- Pt(111) with adsorbed CH2C(O)CCHCHC: rev-vdW-DF2 (remark: this method missed its lab check) formation energy (against CH4(g), H2O(g) and H2(g)) 6.85 eV
- gaseous Mn(NH2)(CO)3, name: amidotricarbonylmanganese: binary-encounter-Bethe (BEB) theory on G0W0 levels//ωB97X-D3(BJ) (remark: not checked against measurements) total electron-impact ionization cross section at 10 eV 0.344 Å², total electron-impact ionization cross section at 12 eV 0.984 Å², total electron-impact ionization cross section at 15 eV 1.95 Å², total electron-impact ionization cross section at 20 eV 4.72 Å², total electron-impact ionization cross section at 30 eV 9.49 Å², total electron-impact ionization cross section at 50 eV 14.0 Å²
- Mo(100) + 5.1 Br/nm² (adsorbed on the bare surface), cell area 0.79 nm²: r²SCAN+rVV10 (remark: r2SCAN+rVV10's magnetism here may be an artefact; this method missed its lab check on level shifts) work function 4.58 eV, change in work function from the unmodified surface 0.42 eV
- O vacancy near the amorphous HfO2/amorphous SiO2 interface, 1.4 Å into the amorphous SiO2 from interface 2, total charge +1, reaction: H in the O vacancy → the vacancy + H on a nearby anion: DFT-r2SCAN (remark: one path at one site in one model; an end point may not be fully relaxed; may include a change elsewhere in the stack; the reactants have a lower arrangement; not checked against measurements) reaction energy (final less initial state) 1.04 eV
- magnesium oxide, sodium-titanium pair (Na_Mg–Ti_Mg), charge -1, spin 1, about C2v symmetry, nucleus: O with 6 Mg at 2.10 to 2.11 Å, 4.69 Å from the atom with the most spin, mean of 4 alike: r²SCAN on HSE06 geometries quadrupole coupling eQVzz/h of ¹⁷O 0.05 MHz, net spin on the atom (in its Voronoi cell) 0.001 electrons
- beta-gallium oxide, iron-zinc pair (Fe_Ga–Zn_Ga), charge 0, spin 2, on the Ga site with 4 O at a mean 1.84 Å and the Ga site with 6 O at a mean 2.00 Å, about C1 symmetry, nucleus: Ga with 6 O at 1.92 to 2.06 Å, 3.07 Å from the atom with the most spin: r²SCAN on HSE06 geometries quadrupole coupling eQVzz/h of ⁶⁹Ga 18.1 MHz, net spin on the atom (in its Voronoi cell) 0.006 electrons
- gaseous AsH2Et, name: ethylarsine: binary-encounter-Bethe (BEB) theory on G0W0 levels//ωB97X-D3(BJ) (remark: not checked against measurements) total electron-impact ionization cross section at 10 eV 0.0992 Å², total electron-impact ionization cross section at 12 eV 0.561 Å², total electron-impact ionization cross section at 15 eV 1.96 Å², total electron-impact ionization cross section at 20 eV 4.63 Å², total electron-impact ionization cross section at 30 eV 8.27 Å², total electron-impact ionization cross section at 50 eV 10.8 Å²
- the gas-phase protolysis RhCl3 + HBr → RhBrCl2 + HCl: ωB97X-D3(BJ) H-Cl distance (new bond in the second product) 1.28 Å, H-Cl Mayer bond order (new bond in the second product) 0.99
- reaction Ir(EtCp)(cod)* → Ir(EtCp)* + cod* on Ir(211) precovered with 7.7 O per nm², 1.82 nm² cell, cod: 1,5-cyclooctadiene: harmonic transition-state theory on optB88-vdW//rev-vdW-DF2 (remark: the same calculation in rev-vdW-DF2 missed its lab check on clean surfaces' barriers; any barrier to entering the layer is left out; may be too fast, as any rise to the separated fragments isn't counted) log10 of the reaction probability per collision from the gas (300 °C, if the layer doesn't block it) 0.0
- amorphous In-Ga-Zn-O (In:Ga:Zn = 3:1:1), Zn atom (bonded to 5 O; to 4 O without the defect; 3.52 Å from the defect) at an O vacancy (charge +2; the missing O was bonded to 3 In; nearest metals In at 2.4 Å, In at 2.5 Å, In at 3.0 Å, Zn at 3.1 Å and In at 3.2 Å): LAK on r²SCAN geometries (remark: such values missed their lab check; a learned potential made the glass) quadrupole coupling C_Q of ⁶⁷Zn 16.1 MHz
- zinc oxide, silver-lithium pair (Ag_Zn–Li_Zn), minimum-energy configuration at every charge state: DFT-r2SCAN (remark: the pair may not be bound; not checked against measurements) transition level above valence band (-1/-2) 1.07 eV, pressure coefficient of the transition level's height above the valence band (-1/-2) 5 meV/GPa, pressure coefficient of the transition level's depth below the conduction band (-1/-2) 5 meV/GPa
- 4H-silicon carbide, silicon-silicon pair (Si_C–Si_C), 4H polytype, charge +1, Cs symmetry, local vibrational mode: the 3rd highest of 3, in a phonon gap: RPBE at r²SCAN's lattice (remark: its lab check passed, but had no case like this) harmonic wavenumber 637 cm-1
- single Hf adatom on clean AlN(10-10): HSE06+D3(BJ)//r²SCAN+rVV10 (remark: the same calculation in r2SCAN+rVV10 missed its lab check on metal adatoms; the adatom is metastable, as it's lower once it enters or rearranges the surface) adsorption energy from the free atom (negative if bound) -4.866 eV
- baddeleyite-type hafnium oxide, fluorine-silicon pair (F_O–Si_Hf), charge 0, spin 1/2, on the O site with 3 Hf at a mean 2.08 Å, about C1 symmetry, nucleus: O with 3 Hf at 2.08 to 2.18 Å, 2.44 Å from the atom with the most spin: DFT-HSE06 net p spin on the atom (in its PAW sphere) 0.032 electrons
- amorphous Ga-Zn-O with Ga:Zn = 5:1, O atom (of a hydroxyl; neighbours Ga at 1.82 Å (which has 4 O), Ga at 1.97 Å (6 O); H at 0.979 Å; 0.98 Å from the defect) at interstitial H (charge +1; as a hydroxyl; nearest metals Ga at 2.3 Å, Ga at 2.4 Å, Ga at 2.5 Å, Ga at 2.5 Å and Ga at 3.1 Å), 1 eV broadening, energies calibrated against the measured ZnO peak: LAK with a full core hole on r²SCAN geometries (remark: such values missed their lab check; a learned potential made the glass) onset of the O K-edge absorption (where the cross-section reaches 0.25 Mb) 534.17 eV, centroid of the O K-edge absorption (over 528 to 548 eV) 540.14 eV, peak energy of the O K-edge absorption (1st of 2 peaks) 537.5 eV, peak energy of the O K-edge absorption (2nd of 2 peaks) 543.3 eV
- tetragonal molybdenum monoboride: PBEsol + Boltzmann transport (remark: the same calculation in r2SCAN missed its lab check) phonon-limited resistivity at 673 K (along a) 31.8 μΩ cm, phonon-limited resistivity at 673 K (along c) 42.8 μΩ cm, phonon-limited resistivity at 673 K (averaged over directions) 34.8 μΩ cm
- h-BN in P63/mmc, Si on B's site next to a vacancy of B, at the measured lattice, charge -1, spin 1/2, about C1 symmetry, nucleus: N with 2 B at 1.42 to 1.58 Å and 1 Si at 1.64 Å, part of the defect, 2.81 Å from the atom with the most spin: r²SCAN on HSE06 geometries quadrupole coupling eQVzz/h of ¹⁴N -2.46 MHz, net spin on the atom (in its Voronoi cell) 0.005 electrons
- hexagonal niobium nitride in P-6m2, no. 187, Cl_i migration, Cl substitutional on a N site by kick-out in the ground state, highest saddle of [001] migration, Cl coordinated by 3 N + 6 Nb: DFT-r2SCAN (remark: rough, from a coarse k-mesh) relaxation volume 19.9 Å³
- Ru(0001)-p(2×2)-O (θ = 1/4, hcp sites), Br atom (bonded to Ti, and to 2 Ru of the surface; Br-Ti 2.86 Å, Br-surface Ru 2.61 to 2.62 Å) of intact adsorbed TiBr4, surface coverage 0.99 nm⁻²: r²SCAN ΔSCF on r²SCAN+rVV10 geometries (remark: not checked against measurements; partly dissociated, with a bond stretched by over 18%; at best metastable, as a reacted form is lower; a bond of the surface opens) core-level Br 3d5/2 binding-energy shift (relative to Br bonded to Ti in gaseous TiBr4, after adding the adsorbate-free surface's work function) -1.88 eV, initial-state part of the Br 3d5/2 shift (relative to Br bonded to Ti in gaseous TiBr4, after adding the adsorbate-free surface's work function) 0.68 eV, final-state (screening) part of the Br 3d5/2 shift (relative to Br bonded to Ti in gaseous TiBr4, after adding the adsorbate-free surface's work function) -2.56 eV
- amorphous Ga-Zn-O with Ga:Zn = 1:1, O atom (bonded to 2 Ga and 2 Zn; 3.73 Å from the defect) at interstitial H (charge +1; as a hydroxyl; nearest metals Ga at 2.4 Å, Zn at 2.6 Å, Zn at 2.6 Å, Ga at 2.6 Å and Zn at 2.7 Å): LAK on r²SCAN geometries (remark: such values missed their lab check; a learned potential made the glass) quadrupole coupling C_Q of ¹⁷O 3.57 MHz
- prereaction complex for gas-phase formation of Ti(NH2)3F and HF from Ti(NH2)2F2 and NH3 by protonolysis, multiplicity = 1: ωB97X-D3(BJ) H-F distance (bond that the reaction forms) 2.47 Å, H-F Mayer bond order (bond that the reaction forms) 0.00
- cubic purple plague in Fm-3m, no. 225, indium dopant on an aluminum site (In_Al): RPBE on r²SCAN geometries (remark: not checked against measurements) solution energy (against bulk In and bulk Al) 0.70 eV
- a single Mo adatom on one layer of pseudomorphic Ru on W(110): RPBE (remark: the same calculation in r2SCAN+rVV10 missed its lab check on metal adatoms; the clean slab's structure differs between functionals; the added element's arrangement is assumed) adsorption energy from the free atom (negative if bound) -4.639 eV
- gallium nitride, boron-lithium pair (B_Ga–Li_Ga), net magnetization 1 μB (q = -1), 0 μB (q = -2): DFT-r2SCAN (remark: such barriers missed their lab check, and real ones can be far lower) classical capture barrier from the configuration-coordinate curves (electron capture at charge -1) 0.18 eV